With r2SCAN+rVV10, we obtain for TiCl4 adsorbed on GaAs(100)-(2×2), ending in As-S pairs (coverage 0.78 per nm², intact) a d_min(Ti_ads-As_surf) of 2.75 Å and a largest change in Ti-Cl bond length on adsorption of 0.126 Å.